Calculated properties

crystal  symmetry  case  method  remark  electron effective mass [m0]
MoO3-II  P21/m  sheet, 2 layers  GLLB-SC  -  0.69
Zn6Te3S2Se  P-4m2  -  DFT (PBEsol)  -  0.11
Sr2TiHfO6  I4/m  -  DFT (PBEsol)  doubtful  0.78
In4AlGaP4As2  Cm  -  revPBE+D3(BJ)  -  0.06
Al4SbAs3  P-43m  -  WC  -  0.12
BaSrTiSnO6  I-4  -  r2SCAN meta-GGA  doubtful  3.29
BaSrZrSnO6  I-4  -  DFT (PBEsol)  -  0.50
MgZnSc4N4F4  F-43m  -  DFT (PBE)  -  0.40
Mg3ZnSiGeO8  P3m1  -  vdW-DF  -  0.36
Sr2Bi2O4BrCl  Amm2  -  r2SCAN meta-GGA  -  0.67
YNbO4  P21  -  DFT (PBEsol)  -  1.50
In3Se2S  Cm  nanosheet, 2-layer slab  vdW-DF2  -  0.17
Mg3CdO4  P-43m  -  RPBE  -  0.29
Sc2AlInO6  R3  -  DFT (PBE)  -  0.51
3R-MoSe2  R3m  sheet, 1 layer  PBE+D3(BJ)  doubtful  0.58
ScNbO4  Pc  -  DFT (PBE)  -  2.10
MgSn2Pb2Se3Te2  Cm  -  DFT (PBE)  -  0.24
BiSbSTe2  R3m  sheet, 1 layer  r2SCAN+D3(BJ)  -  0.12
YScTa2O8  P1  -  DFT (PBE)  -  2.13
PbO  Pmn21  nanosheet, 4-layer slab  r2SCAN+D3(BJ)  doubtful  0.27
1T-HfS2  P-3m1  sheet, 4 layers  DFT-LDA  -  0.43
2H-WSSe  P63mc  -  r2SCAN+D3(BJ)  -  0.51
W4SSe7  Cm  nanosheet, 1-layer  r2SCAN+D3(BJ)  -  0.34
RbCdCl3  Pm-3m  -  DFT-LDA  -  0.24